Simulation summary

Zn6SSe4Te (space group P3m1) by DFT-PBE -> E<sub>f</sub> -0.66 eV per atom
trigonal SnReS<sub>2</sub>Se<sub>2</sub> (space group No. 156) by MACE-MPA-0 (machine-learned potential) (remark: doubtful: it includes the strain energy of another functional's geometry) -> E<sub>f</sub> -0.06 eV per atom
rhombohedral YZnPO (space group No. 166) by DFT-PBEsol -> E<sub>f</sub> -1.94 eV per atom
trigonal TiMoN<sub>2</sub> (space group No. 164) by DFT-r2SCAN (remark: doubtful: it includes the strain energy of another functional's geometry) -> E<sub>f</sub> -1.13 eV per atom
monoclinic Cd3SSeTe (space group Cm, #8) by PET-OMAD-S+D3(BJ) (machine-learned potential) -> E<sub>f</sub> -0.45 eV per atom
rhombohedral LiAgTa<sub>2</sub>O<sub>6</sub> (space group No. 146) by DFT-PBEsol -> E<sub>f</sub> -2.39 eV per atom
ZrTaTi2Ge2Si6 (space group C2) by AM05 (remark: doubtful: it includes the strain energy of another functional's geometry) -> E<sub>f</sub> -0.61 eV per atom
Al3B5Si (space group Amm2) by DFT-PBE -> E<sub>f</sub> 0.17 eV per atom